Crystal	Symmetry	Case	Functional	Work function φ [eV]
Hf₄ZnN₂	Cmcm	(130) surface plane	r²SCAN	3.73